First-principles data

Task: estimate the DFT-r2SCAN result for FePt$_5$Zn$_4$ (space group No. 123).
Answer: a-axis lattice constant 2.831 Å, c 17.61 Å, density ρ 15.21 g/cm^3, average nearest-neighbor distance ⟨d$_{NN}$⟩ 2.663 Å and minimum interatomic distance 2.658 Å

Task: estimate the DFT-r2SCAN result for bismuth substituting for tellurium (4-fold site) in MoSn$_3$S$_4$Te$_4$ (space group No. 8) (1 in 8).
Answer: a-axis lattice constant 13.65 Å, unit-cell parameter b 8.060 Å, c 8.104 Å, average of the 4 shortest interatomic distances from the doping site 3.035 Å and relative variation of the volume per atom 2.604 %

Task: estimate the DFT-HSE06 result for In substituting for Ca in CaC2N2S2 (space group P-1) (1 in 6).
Answer: a-axis lattice constant 5.931 Å, unit-cell parameter b 5.930 Å, c 7.859 Å, average of the 4 shortest interatomic distances from the doping site 2.617 Å and relative variation of the volume per atom 0.542 %

Task: estimate the DFT-r2SCAN result for arsenic substituting for sulfur in Cu$_2$InBS$_4$ (space group No. 82) (1 in 20).
Answer: a-axis lattice constant 5.237 Å, c 10.28 Å, average distance from the dopant site to its nearest neighbor 2.068 Å and relative variation of the volume per atom 0.887 %